Computed values

r2SCAN+rVV10 gives NiCp2 adsorbed on Ru(0001), with a quarter layer of O in hcp hollows (2×2) (coverage 0.99 per nm², intact) (remark: partly dissociated, with a bond stretched by over 18%) a total Bader charge summed over the adsorbate atoms, net of nuclear charge of -0.14 e, a change in surface work function due to the adsorbate of -0.94 eV and an absolute Hirshfeld spin moment of the adsorbate of 0.00 μB.